formula  space group  case  method  remark  result
Heusler Zr2TiAl  -  -  HSE06  -  net spin moment 0.66 Bohr magnetons per atom
Al7P5As2  R3m  point defect V(Al)^{0} (site 5 of 7), cell size N_atoms = 56  MS0  doubtful: the moment doesn't fit the electron count, so bands are partly filled on this k-mesh  total spin moment per cell 1.223 μB; maximum site-projected spin moment 0.297 μB
delafossite PdCoO2  R-3m  Li substituting for Co, 1 in 7  r2SCAN  doubtful  total spin moment per cell 1.015 μB
HfTaSe2Te2  C2/m  -  rVV10  -  DOS within ~0.4 eV of EF 0.494 states/eV per atom
cesium plutonyl chloride (Cs2PuO2Cl4)  C2/m  -  PBEsol+SOC  -  maximum site-projected spin moment 1.862 μB; largest magnitude of the atomic orbital moment μL 1.800 μB
Sc5SbTe4  I4/m  (001)-oriented surface, thickness t = 8.7 Å  TASK  -  DOS within ~0.2 eV of EF 0.614 states/eV per atom
ZrPd4Zn5  P4/mmm  (110)-oriented surface, thickness t = 6.5 Å  r2SCAN+SOC  doubtful: it includes the strain energy of another functional's geometry  E_surf 1.37 J/m²
GdPdSb  P63mc  (10-10)-oriented surface, thickness t = 3.9 Å  r2SCAN  -  DOS within ~0.2 eV of EF 0.346 states/eV per atom; spin polarisation of the electronic states near the Fermi level 32.82 %; maximum site-projected spin moment 7.173 μB